| Crystal | System | Method | Remark | Result |
|---|---|---|---|---|
| ZrO2 (polar orthorhombic, No. 29) doped with Ca and W on 3.12% and 3.12% of the cation sites respectively | fully relaxed, one Zr30CaWO64 special quasirandom structure (SQS), single-domain, x_1 along the long axis and x_3 along P, with P referenced to fluorite | PBEsol | not checked against measurements | d33 -2.5 pm/V; d31 -3.8 pm/V; d32 -2.8 pm/V; d15 -3.6 pm/V; d24 9.9 pm/V; d33,f piezo coefficient of a clamped thin film (c-axis direction) -4.62 pm/V |
| wurtzite GaN with Sr on 4.17% of the cation sites and Ge on 4.17% of the cation sites | stress-free, one quasi-random Ga44Sr2Ge2N48 cell, single domain | HSE06 | the same calculation in r2SCAN+rVV10 missed its lab check | d33 2.8 pm/V; d31 -1.4 pm/V; d15 -3.4 pm/V; d33,f piezo coefficient of a clamped thin film (c-axis direction) 2.06 pm/V |
| Hf0.5Zr0.5O2 (polar orthorhombic, No. 29) doped with Ge and Ce on 6.25% and 6.25% of the cation sites respectively | fully relaxed, one Hf14Zr14Ge2Ce2O64 special quasirandom structure (SQS), single-domain, x_1 along the long axis and x_3 along P, with P referenced to fluorite | LDA | not checked against measurements; uncertain, as one strain is very soft | d33 -4.1 pm/V; d31 -1.5 pm/V; d32 -2.7 pm/V; d15 -2.1 pm/V; d24 13.2 pm/V |
| HfO2 (polar orthorhombic, No. 29) doped with Sc and V on 3.12% and 3.12% of the cation sites respectively | fully relaxed, one Hf30ScVO64 special quasirandom structure (SQS), single-domain, x_1 along the long axis and x_3 along P, with P referenced to fluorite | PBEsol | not checked against measurements | d33 -1.7 pm/V; d31 -5.9 pm/V; d32 -2.2 pm/V; d15 -4.2 pm/V; d24 7.8 pm/V; d33,f piezo coefficient of a clamped thin film (c-axis direction) -3.93 pm/V |
| wz-Zn0.67Mg0.33O with Sc and compensating vacancies on 8.33% and 4.17% of the cation lattice sites, respectively | unstressed single-domain crystal, disorder represented by a single Zn26Mg16Sc4O48 quasirandom cell | r2SCAN+rVV10 | this method missed its lab check; uncertain, as one strain is very soft; functionals disagree widely | d33 106.9 pm/V |
| polar orthorhombic (Pca21) Hf0.5Zr0.5O2 with Zn on 3.12% of the cation sites and W on 3.12% of the cation sites | stress-free, one quasi-random Hf15Zr15ZnWO64 cell, single domain, axis 1 the long one and 3 along the polarization as counted from fluorite | r2SCAN | not checked against measurements | d33 -1.9 pm/V; d31 -6.9 pm/V; d32 -2.1 pm/V; d15 -4.9 pm/V; d24 7.3 pm/V; d33,f piezo coefficient of a clamped thin film (c-axis direction) -4.18 pm/V |
| ZrO2 (polar orthorhombic, No. 29) doped with Ga and V on 3.12% and 3.12% of the cation sites respectively | fully relaxed, one Zr30GaVO64 special quasirandom structure (SQS), single-domain, x_1 along the long axis and x_3 along P, with P referenced to fluorite | r2SCAN+rVV10 | not checked against measurements | d33 -2.5 pm/V; d31 -5.9 pm/V; d32 -3.2 pm/V; d15 -6.3 pm/V; d24 10.8 pm/V; d33,f piezo coefficient of a clamped thin film (c-axis direction) -5.05 pm/V |
| Hf0.5Zr0.5O2 in the polar orthorhombic Pca2_1 structure with N substituted on 3.12% and F on 3.12% of the anion sites | fully relaxed, one Hf16Zr16O60N2F2 special quasirandom structure (SQS), single-domain, x_1 along the long axis and x_3 along P, with P referenced to fluorite | r2SCAN+rVV10 | not checked against measurements | d33 -1.5 pm/V; d31 -2.5 pm/V; d32 -2.3 pm/V; d15 -2.7 pm/V; d24 6.9 pm/V; d33,f piezo coefficient of a clamped thin film (c-axis direction) -3.00 pm/V |
| Ca and Hf co-doped wurtzite Al0.67Sc0.33N (4.17% and 4.17% of cation sites, respectively) | unstressed single-domain crystal, disorder represented by a single Al28Sc16Hf2Ca2N48 quasirandom cell | r2SCAN+rVV10 | this method missed its lab check | d33 28.2 pm/V; d31 -10.4 pm/V; d15 -2.7 pm/V; d33,f piezo coefficient of a clamped thin film (c-axis direction) 13.60 pm/V |
| wurtzite Zn0.67Mg0.33O with Ca on 16.7% of the cation sites | stress-free, one quasi-random Zn24Mg16Ca8O48 cell, single domain | r2SCAN | the same calculation in r2SCAN+rVV10 missed its lab check | d33 31.7 pm/V; d31 -13.0 pm/V; d15 -9.7 pm/V; d33,f piezo coefficient of a clamped thin film (c-axis direction) 12.70 pm/V |
| wurtzite ZnO with Sc on 12.5% of the cation sites and compensating vacancies on 6.25% of the cation sites | stress-free, one quasi-random Zn39Sc6O48 cell, single domain | HSE06 | the same calculation in r2SCAN+rVV10 missed its lab check | d33 17.0 pm/V; d31 -6.5 pm/V; d15 -7.6 pm/V; d33,f piezo coefficient of a clamped thin film (c-axis direction) 9.59 pm/V |